Calculations on the reaction O-H* + Mo(NMe2)4 → O-Mo(NMe2)3* + HNMe2 (Mo(NMe2)4 = tetrakis(dimethylamido)molybdenum) at a full inhibitor layer of (dimethylamino)trimethylsilane (bound by SiMe3(NMe2) + H* → SiC3H9* + C2H7N; 2.8 per nm²) on a-SiO2 (4.1 OH/nm²) (A = 1.45 nm² per cell) with optB88-vdW//r2SCAN+rVV10 (remark: not checked against measurements; from a constrained structure, not a true saddle; one patch of a glass that a learned potential made; the slab has a lower form) yield a TS energy relative to separated reactants of 1.81 eV and an activation barrier from the adsorbed state of 2.58 eV.